Calculated properties

Ta-doped α-Ga₂O₃ (R-3c) with 3.12% of the Ga sites substituted (1.3×10²¹ cm⁻³), periodic array of neutral dopants, at the undoped r2SCAN lattice, site symmetry 1, no spin-orbit coupling by r2SCAN (remark: not checked against measurements; another form is close in energy, and other methods may prefer it) => mean energy of the minority-spin Ta d level in the conduction band above the valence band edge 5.59 eV, bottom of the Ta d level in the conduction band in the minority-spin channel, referenced to the valence band maximum 5.31 eV, top of the minority-spin Ta d level in the conduction band above the valence band edge 6.02 eV, fractional occupation of the conduction-band Ta d level in the minority spin channel 0.0 %, Ta character of the minority-spin Ta d resonance in the conduction band 62 %
heavily tantalum-doped β-Ga₂O₃ (C2/m) with dopants occupying 8.33% of the gallium sites (3.2×10²¹ atoms/cm³), periodic array of neutral dopants, site beside 6 O, at the undoped r2SCAN lattice, site symmetry m, no spin-orbit coupling by LAK on r2SCAN geometries (remark: not checked against measurements; dopant states pin the Fermi level, so the carrier count is an estimate) => mean energy of the minority-spin Ta d level in the conduction band above the valence band edge 6.17 eV, bottom of the Ta d level in the conduction band in the minority-spin channel, referenced to the valence band maximum 5.79 eV, top of the minority-spin Ta d level in the conduction band above the valence band edge 6.67 eV, fractional occupation of the conduction-band Ta d level in the minority spin channel 0.0 %, Ta character of the minority-spin Ta d resonance in the conduction band 64 %